{"compound": "triclinic Tm₄B₃C₄", "space_group": "P1̄", "system": "(110) slab", "method": "r2SCAN", "work function [eV]": 3.08}
{"compound": "tetragonal hafnium titanate", "space_group": "I4₁/a", "method": "HSE06", "calculated band gap [eV]": 4.97, "measured": "HfTiO4 (orthorhombic, Pbcn): optical gap 3.42 eV (nanostructure, nanocrystalline sputtered film, allowed indirect transition, optical transmission)"}
{"compound": "monoclinic Co₇Ge₃", "space_group": "C2/m", "system": "(001) slab", "method": "r2SCAN", "work function [eV]": 4.68}
{"compound": "Y4RuCd", "space_group": "F-43m", "system": "(111) surface", "method": "r2SCAN", "surface energy [J/m2]": 1.05}
{"compound": "rhombohedral Cu₃Co₃Se₈", "space_group": "R3̄m", "method": "r2SCAN", "density [g/cm³]": 6.57, "energy above competing phases [meV/atom]": 23, "cohesive energy [eV/atom]": 3.58, "states at Fermi level [per eV per atom]": 0.48}
{"compound": "hexagonal NiTi₂Te₅", "space_group": "P6₃/mmc", "method": "r²SCAN+rVV10", "formation energy [eV/atom]": -0.54}
{"compound": "monoclinic MnFeF₆", "space_group": "C2/c", "method": "r²SCAN+U", "density [g/cm³]": 3.69, "energy above competing phases [meV/atom]": 16}
{"compound": "Cr2CoGa2", "space_group": "I4/mmm", "method": "BEEF-vdW", "formation energy [eV/atom]": -0.09}
{"compound": "monoclinic Mo₉Ge", "space_group": "C2/m", "method": "PBEsol", "volume [Å³/atom]": 15.2}
{"compound": "orthorhombic Ba₂LaSc₂AlO₈", "space_group": "Pmc2₁", "method": "derived from the RPA on formation and cohesion (on r²SCAN's orbitals)", "formation energy per O atom by the RPA [eV]": -6.17}
{"compound": "monoclinic LuScCr₄Si₄", "space_group": "P2₁/m", "method": "r2SCAN", "largest atomic moment [μB]": 2.77, "magnetisation [T]": 0.00, "size of the spin polarisation at Fermi level [%]": 0.00, "lead of parallel spins over the best other order [meV per magnetic atom]": -133}
{"compound": "Ca3N2", "space_group": "C2/m", "method": "r2SCAN", "volume [Å³/atom]": 18.4}